Calculated properties

a tetragonal Pd₅Au₂Sb(001) slab (No. 139) was studied in RPA, on RPBE's structures, where its E_ads^RPA(CO) equals -1.06 eV.

Within RPA, on RPBE's structures, a tetragonal CaNi₄P₃(110) slab (No. 123) (sites: 1) is found to have an E_ads^RPA(CO) of -1.36 eV.

an orthorhombic TiNiP₂(001) slab (No. 62) was studied in RPA, on RPBE's structures, where its E_ads^RPA(CO) equals -0.62 eV.

The (0001) surface of Hf2SnC MAX phase (P63/mmc) was studied in RPA, on RPBE's structures, where its E_ads^RPA(CO) equals -2.34 eV.

an orthorhombic La₂Pd₄Cu₃(010) slab (No. 64) (sites: 1) was studied in RPA, on RPBE's structures, where its E_ads^RPA(CO) equals -0.78 eV.

an orthorhombic Pd₄AuCd₃(001) slab (No. 47) (sites: 2) was studied in RPA, on RPBE's structures, where its E_ads^RPA(CO) equals -0.93 eV.

an antiperovskite Ni₃InN(100) slab was studied in RPA, on RPBE's structures, where its E_ads^RPA(CO) equals -1.33 eV.

a hexagonal WNiP₂(0001) slab (No. 194) was studied in RPA, on RPBE's structures, where its E_ads^RPA(CO) equals -1.33 eV.

a monoclinic Zr₅TiN₆(111) slab (No. 12) was studied in RPA, on RPBE's structures, where its E_ads^RPA(CO) equals -1.60 eV.

Within RPA, on RPBE's structures, the (0001) surface of Ti6BAs2 (P-62m) is found to have an E_ads^RPA(CO) of -3.56 eV.

an orthorhombic TbNiGe(010) slab (No. 62) was studied in RPA, on RPBE's structures, where its E_ads^RPA(CO) equals -1.33 eV.

The (001) surface of Ca2CuAg (Amm2) was studied in RPA, on RPBE's structures (remark: relaxed again to a volume 9% larger than its try's), where its E_ads^RPA(CO) equals -0.47 eV.

The (010) surface of BiVO4 (Pbcn) (sites: 1) was studied in the study of adsorption in the RPA (on RPBE's orbitals and r²SCAN's structures), where its E_ads^RPA(CO) equals -0.19 eV.

Within RPA, on RPBE's structures, the (100) surface of MoPt (Pmma) (sites: 1) is found to have an E_ads^RPA(CO) of -1.37 eV.

a monoclinic MgTi₅N₆(021) slab (No. 12) (sites: 1) was studied in RPA, on RPBE's structures, where its E_ads^RPA(CO) equals -1.04 eV.

Within RPA, on RPBE's structures, an orthorhombic NbMoB(010) slab (No. 63) is found to have an E_ads^RPA(CO) of -2.95 eV.

The (001) surface of Ti6GaC4 (Cmcm) was studied in RPA, on RPBE's structures, where its E_ads^RPA(CO) equals -1.71 eV.

Within RPA, on RPBE's structures, an orthorhombic Sc₃CoC₄(112) slab (No. 71) is found to have an E_ads^RPA(CO) of -1.45 eV.

Within RPA, on RPBE's structures, an orthorhombic K₃InP₂(010) slab (No. 72) (sites: 1) (remark: relaxed again to a volume 8% larger than its try's) is found to have an E_ads^RPA(CO) of -0.08 eV.

Within RPA, on RPBE's structures, a rhombohedral HfTaC₂(10-14) slab (No. 166) (sites: 2) is found to have an E_ads^RPA(CO) of -0.54 eV.

a B2 RhGa(110) slab (No. 221) was studied in RPA, on RPBE's structures, where its E_ads^RPA(CO) equals -1.35 eV.

Within RPA, on RPBE's structures, a cubic DyAg₄Cd(111) slab (No. 216) is found to have an E_ads^RPA(CO) of -0.73 eV.

Within RPA, on RPBE's structures, a trigonal Ti₄CO(0001) slab (No. 164) (sites: 2) is found to have an E_ads^RPA(CO) of -1.30 eV.

a beta-Ta₂H(001) slab was studied in RPA, on RPBE's structures, where its E_ads^RPA(CO) equals -2.87 eV.